First-principles data

Within r2SCAN+U, Mn3Nb(PO4)4 (space group P1) is found to have a G of 35.3 GPa, an E-modulus of 83.7 GPa, a Poisson's coefficient ν of 0.18, a calculated density of 3.58 g/cm^3, a bulk modulus (K) of 43.8 GPa and a universal anisotropy of 0.81.

La₂OBr₃ (space group C2/m, #12) was studied in HSE06 hybrid DFT, where its theoretical smallest direct gap equals 1.54 eV and its theoretical electronic band gap Eg with SOC included equals 1.48 eV.

Within r2SCAN meta-GGA, Tl₃WO₃F₃ (space group R3, #146) is found to have an ab-plane effective electron mass of 0.89 m_e and an electron effective mass along the c axis of 0.74 m_e.

Within r2SCAN+U, RbCeBr3 (space group Pnma) is found to have a closest Ce–Br contact distance of 2.97 Å and a closest Rb–Br contact distance of 3.53 Å.